Computed values

- NiRhSc4 (C2/c, monoclinic): r²SCAN ΔHf -0.5 eV per atom
- CoSn2Y (Immm, orthorhombic): r²SCAN number of electrons in occupied 5p states per Sn atom 2.8, centroid of the occupied Sn 5p PDOS (EF = 0) -2.98 eV
- Sr3Fe2TeO9 (P-3m1): r2SCAN+U basal-plane hole effective mass 2.0 mₑ, effective mass of holes in the c direction 6.4 mₑ
- BCu2Ir3Mg3 (P-62m, hexagonal): r²SCAN mean Bader charge on magnesium atoms 1.62 e, mean Bader charge on iridium atoms -1.23 e, mean Bader charge on copper atoms -0.64 e, mean Bader charge on boron atoms 0.12 e
- RhSbSe (P2_13, cubic): r²SCAN ΔHf -0.6 eV per atom
- AlCo2Fe2GaV2 (P-4m2, tetragonal): r²SCAN V-3d N(EF) per eV per V atom 0.42, Fe-3d N(EF) per eV per Fe atom 0.36, Co-3d N(EF) per eV per Co atom 0.40, Ga-4s N(EF) per eV per Ga atom 0.008, Ga-4p N(EF) per eV per Ga atom 0.12, Al-3p N(EF) per eV per Al atom 0.13
- As4Ba3H2O14 (C2/c, monoclinic): r²SCAN C11 91.2 GPa, C12 38.2 GPa, C13 29.4 GPa, C22 69.2 GPa, C23 20.6 GPa, C33 65.8 GPa
- SiHTe (C2/m): r2SCAN+rVV10 number of electrons in occupied 3p states per Si atom 2.6, number of electrons in occupied 1s states per H atom 1.0, centroid of the occupied H 1s PDOS (E_VBM = 0) -5.03 eV, number of electrons in occupied 5s states per Te atom 1.8, centroid of the occupied Te 5s PDOS (E_VBM = 0) -10.73 eV, number of electrons in occupied 5p states per Te atom 4.3
- Cl6RbTc (R-3m, rhombohedral): r2SCAN+rVV10 electric field gradient (EFG) Vzz at rubidium nuclei -0.49 ×10²¹ V/m², quadrupole asymmetry parameter for rubidium 0.00, magnitude of the Rb quadrupole coupling constant 1.57 MHz, maximum rubidium nuclear quadrupole resonance (NQR) frequency 0.785 MHz, electric field gradient (EFG) Vzz at technetium nuclei -5.20 ×10²¹ V/m², quadrupole asymmetry parameter for technetium 0.00
- CuPt2S4 (P2/m): r²SCAN CBM effective mass 0.32 mₑ
- AgAu6Pt (P4/mmm, tetragonal): r²SCAN Pt-5d N(EF) per eV per Pt atom 0.24, Ag-4d N(EF) per eV per Ag atom 0.024, Au-5d N(EF) per eV per Au atom 0.10
- AgF9Hg2Rb3 (P-3m1, trigonal): r²SCAN distance between the nearest silver and fluorine atoms 2.20 Å, distance between the nearest mercury and fluorine atoms 2.25 Å, distance between the nearest rubidium and fluorine atoms 3.13 Å
- Ag2CuRhCl6 (P1): r2SCAN+rVV10 CBM effective mass 1.30 mₑ
- AgAu6GeSr2 (C2/m, monoclinic): r²SCAN distance between the nearest gold and germanium atoms 2.58 Å, distance between the nearest silver and gold atoms 2.73 Å, distance between the nearest strontium and gold atoms 3.25 Å
- C5H9N3S (P-1, triclinic): r2SCAN+rVV10 number of electrons in occupied 3p states per S atom 4.5, centroid of the occupied S 3p PDOS (E_VBM = 0) -1.43 eV
- CaCs4F12Pb3 (Im-3m, cubic): r²SCAN atomic volume 22 Å³ per atom
- Mn2NbSi (Fm-3m): r²SCAN real part of the dielectric function at 633 nm 11, ε″(633 nm) 17
- Al15Au3Cu2La5 (I4mm, tetragonal): r²SCAN ε″ (interband, 3 eV) 16, ε″ (interband, 5 eV) 8.6
- NiPd2Sn8 (P-1): r²SCAN electric field gradient (EFG) Vzz at nickel nuclei 0.53 ×10²¹ V/m², quadrupole asymmetry parameter for nickel 0.99, magnitude of the Ni quadrupole coupling constant 2.08 MHz, maximum nickel nuclear quadrupole resonance (NQR) frequency 1.20 MHz, electric field gradient (EFG) Vzz at palladium nuclei -2.95 ×10²¹ V/m², quadrupole asymmetry parameter for palladium 0.97
- Cd2NaO6Os (P2_1/c, monoclinic): r²SCAN ΔHf -1.3 eV per atom
- IrSc2Si3 (Cm, monoclinic): r²SCAN spectral width of the indefinite-permittivity range 0.00 eV, mean ε2 over 800–2500 nm (interband only, no Drude term) 42
- AgIn8La2 (P4/mmm, tetragonal): r²SCAN number of electrons in occupied 5s states per In atom 1.2, centroid of the occupied In 5s PDOS (EF = 0) -5.30 eV, number of electrons in occupied 5p states per In atom 1.8, centroid of the occupied In 5p PDOS (EF = 0) -2.79 eV
- Ca2TeSe (P4/mmm): r2SCAN+rVV10 electric field gradient (EFG) Vzz at tellurium nuclei 0.12 ×10²¹ V/m², quadrupole asymmetry parameter for tellurium 0.00, electric field gradient (EFG) Vzz at selenium nuclei -0.041 ×10²¹ V/m², quadrupole asymmetry parameter for selenium 0.00
- Mg2Rh3Sn (Cmmm, orthorhombic): r²SCAN optical reflectivity R at 450 nm 54 %, optical reflectivity R at 550 nm 53 %, optical reflectivity R at 633 nm 55 %, optical reflectivity R at 650 nm 55 %